Computed values

[DFT-r2SCAN] zinc-blende GeSi (space group F-43m), Mg on Si's site, ordered model, neutral, 2 unpaired electrons (remark: rough, as its electronic state depends on the k-points; sensitive to a small gap between the defect's levels): on-site force constant of Mg (softest direction) = 5.7 eV/Å², on-site force constant of Mg (intermediate direction) = 5.7 eV/Å², on-site force constant of Mg (stiffest direction) = 8.1 eV/Å²